Computed values

At the optB88-vdW//r²SCAN+rVV10 level, the reaction O-H* + Mo(NtBu)2(NMe2)2 → O-Mo(NtBu)(NHtBu)(NMe2)2* (Mo(NtBu)2(NMe2)2 = bis(tert-butylimido)bis(dimethylamido)molybdenum) on a-SiO2 with an OH site density of 4.1 sites/nm² (cell footprint 1.45 nm²) (remark: r2SCAN+rVV10 missed its lab check on barriers; a lower path may exist; one patch of a glass that a learned potential made; the adsorbed and transition states count from slightly different forms of the surface; the reference surface relaxed to a lower form; the slab has a lower form) shows an activation barrier (from the adsorbed state) of 0.01 eV. According to r²SCAN+rVV10, the etch step (*Si)2GeCl2 + HCl(g) → (*Si)GeCl3 + *SiH (HCl breaking the Ge-Si back bond; once the site has reacted with 1 Cl2; Ge in place of the reacting Si atom) on Si(100)-(2×1) surface with every surface dimer terminated by one Cl per atom (simulation cell with a 1.18 nm² cross-section parallel to the surface) (remark: this method missed its lab check on barriers; a lower path may exist; includes the strain of a crowded layer) has an activation barrier (from the adsorbed state) of 1.64 eV, a transition-state energy (relative to the separated reactants) of 1.38 eV and a reverse barrier of 2.11 eV. According to HSE06-D3(BJ)//r²SCAN+rVV10, the reaction Si-H* + HfCl4 → Si-HfCl3* + HCl on (0001) face of beta-Si3N4 carrying 6.0 silicon-hydrogen bonds and 6.0 NH groups per square nanometre (cell footprint 1.50 nm²) (remark: r2SCAN+rVV10 missed its lab check on barriers) has an activation barrier (from the adsorbed state) of 2.19 eV and a transition-state energy (relative to the separated reactants) of 1.30 eV.